Computed values

Al9Y3Zn2 (space group Immm) by DFT (r2SCAN) => real part ε1 of the complex permittivity for 633 nm light -0.81, imaginary part of the relative permittivity at 633 nm 31